First-principles data

formula	symmetry	system	theory	remark	result	experimental value
ZrCo2Ge2	I4/mmm, No. 139	(110) in-plane biaxial strain of +1.6%, no out-of-plane cell relaxation	DFT-PBEsol	-	softest optical mode frequency at q = 0 (negative if unstable) 130.7 cm⁻¹	-
Tl3Na2Br5	C2/m, No. 12	-	DFT-PBEsol	-	softest optical mode frequency at q = 0 (negative if unstable) 29.42 cm⁻¹; mean electronic dielectric constant ε_∞ 4.407; n_avg (long-wavelength limit, mean over directions) 2.099	-
LaTi2PdRh	I4mm	-	hybrid DFT (HSE06)	-	softest optical mode frequency at q = 0 (negative if unstable) 101.8 cm⁻¹	-
TiRb2Cl4Br2	I4/mmm, No. 139	-	DFT-PBEsol	-	softest optical mode frequency at q = 0 (negative if unstable) 19.62 cm⁻¹; mean electronic dielectric constant ε_∞ 3.698; n_avg (long-wavelength limit, mean over directions) 1.923	-
Sc2Ni2Zn	Immm	-	MACE-MPA-0 (machine-learned potential)	-	softest optical mode frequency at q = 0 (negative if unstable) 95.29 cm⁻¹	-
ZnAgAu2	P4/mmm, No. 123	at a pressure of 6 GPa	DFT (r2SCAN)	-	softest optical mode frequency at q = 0 (negative if unstable) 69.80 cm⁻¹	-
Sn2Te5	C2/m, No. 12	-	PET-MAD-S 1.6 (machine-learned potential)	-	softest optical mode frequency at q = 0 (negative if unstable) 25.09 cm⁻¹	-
ScGeNO2	Imma, No. 74	-	MACE-MPA-0 (machine-learned potential)	-	softest optical mode frequency at q = 0 (negative if unstable) -193.1 cm⁻¹	-
Rh4Ti2SiGe	Cmmm, No. 65	-0.75% (001) biaxial strain	DFT (r2SCAN)	-	softest optical mode frequency at q = 0 (negative if unstable) 18.77 cm⁻¹	-
AlIrMoW	Pmmm, No. 47	-	DFT-PBEsol	-	softest optical mode frequency at q = 0 (negative if unstable) 66.86 cm⁻¹	-
Ag5Ti	P-62m, No. 189	-	DFT-PBEsol	-	softest optical mode frequency at q = 0 (negative if unstable) 75.61 cm⁻¹; basal-plane resistivity due to electron-phonon scattering at 300 K 22.70 uOhm cm; ρ_ph(300 K) along c 26.50 uOhm cm; dimensionless electron–phonon coupling λ_el-ph 0.323; electronic MFP λ_e (T = 300 K) 5.908 nm	-
LaCu2Zn2	I4/mmm	+2% biaxial strain in the (110) plane	hybrid DFT (HSE06)	-	softest optical mode frequency at q = 0 (negative if unstable) 92.98 cm⁻¹	-
ZnHgCd2Se4	Cm, No. 8	-	hybrid DFT (HSE06)	-	softest optical mode frequency at q = 0 (negative if unstable) 28.97 cm⁻¹	-
Sn3S3Se2Te	R3, No. 146	-	optB88-vdW	-	softest optical mode frequency at q = 0 (negative if unstable) 56.25 cm⁻¹	-
Ni2RuGe4	R-3m, No. 166	-	DFT (r2SCAN)	-	softest optical mode frequency at q = 0 (negative if unstable) 98.29 cm⁻¹	-
SnPd2Ag	P4mm, No. 99	-	DFT-PBEsol	-	softest optical mode frequency at q = 0 (negative if unstable) 82.78 cm⁻¹	-
AuSr	R-3m, No. 166	-	hybrid DFT (HSE06)	-	softest optical mode frequency at q = 0 (negative if unstable) 39.18 cm⁻¹	-
HfMgO3	Cmcm, No. 63	-	MACE-MPA-0 (machine-learned potential)	-	softest optical mode frequency at q = 0 (negative if unstable) -76.47 cm⁻¹	-
Zn2Ti3Zr3Si	P-62m, No. 189	-	PET-OMAD-S (machine-learned potential)	-	softest optical mode frequency at q = 0 (negative if unstable) 98.46 cm⁻¹	-
ordered GaP0.75Sb0.25	Amm2, No. 38	-	optPBE-vdW	-	softest optical mode frequency at q = 0 (negative if unstable) 49.26 cm⁻¹	-
Rb2TeCl4I2	I4/m, No. 87	-	DFT-PBEsol	-	softest optical mode frequency at q = 0 (negative if unstable) 29.54 cm⁻¹; mean electronic dielectric constant ε_∞ 3.924; n_avg (long-wavelength limit, mean over directions) 1.981; n_e − n_o 0.293	-
1T-NbTe2	P-3m1	+2.25% uniaxial strain along [11-20], other dimensions held	HSE06+D3(BJ)	-	softest optical mode frequency at q = 0 (negative if unstable) 120.3 cm⁻¹	-
ordered BeSe0.25Te0.75	P-4m2, No. 115	at a pressure of 6 GPa	DFT (LDA)	-	softest optical mode frequency at q = 0 (negative if unstable) 77.93 cm⁻¹	-
Mg3AuPt2	P4/mmm, No. 123	at a pressure of 3 GPa	CHGNet 0.3.0 (machine-learned potential)	doubtful: it relaxed to a cell whose proportions differ from the given one's by over 8%	softest optical mode frequency at q = 0 (negative if unstable) 40.22 cm⁻¹	-
K2AlGaTe4	I-42m	-	DFT (LDA)	-	softest optical mode frequency at q = 0 (negative if unstable) 63.28 cm⁻¹	-
PtSb2	Fm-3m, No. 225	-	MACE-MPA-0 (machine-learned potential)	-	softest optical mode frequency at q = 0 (negative if unstable) 99.32 cm⁻¹	-
SnB2ZrS3O3	P1, No. 1	-	hybrid DFT (HSE06)	-	softest optical mode frequency at q = 0 (negative if unstable) 58.36 cm⁻¹	-
Ga3AlSr4O10	Fmm2, No. 42	at the lattice parameters of Ca4AlGa3O10	DFT (r2SCAN)	-	softest optical mode frequency at q = 0 (negative if unstable) 129.3 cm⁻¹; mean electronic dielectric constant ε_∞ 3.545; n_avg (long-wavelength limit, mean over directions) 1.883	-
Ca2GeO4	Fddd, No. 70	-	DFT (r2SCAN)	-	softest optical mode frequency at q = 0 (negative if unstable) 98.82 cm⁻¹; lattice thermal conductivity (κ_xx + κ_yy + κ_zz)/3 at 300 K 7.388 W/(m·K); lattice thermal conductivity (κ_xx + κ_yy + κ_zz)/3 at 300 K with one isotope per element 7.457 W/(m·K)	Ca2GeO4 (cunyite, Pnma): thermal conductivity = 0.03 W/(cm K) (298 K, Cr4+-doped laser crystal)
Mo3TiC2Sn2	P3m1, No. 156	-	PET-OMAD-S (machine-learned potential)	-	softest optical mode frequency at q = 0 (negative if unstable) 62.98 cm⁻¹	-
AlGaIn2As4	P-4m2, No. 115	at the lattice parameters of In2GaAlSb4	PET-OMat-S+D3(BJ) (machine-learned potential)	-	softest optical mode frequency at q = 0 (negative if unstable) 49.22 cm⁻¹	-
ordered Sn0.6Si0.3Ge0.1	R3m, No. 160	at a pressure of 3 GPa	PET-OMAD-S (machine-learned potential)	-	softest optical mode frequency at q = 0 (negative if unstable) 18.83 cm⁻¹	-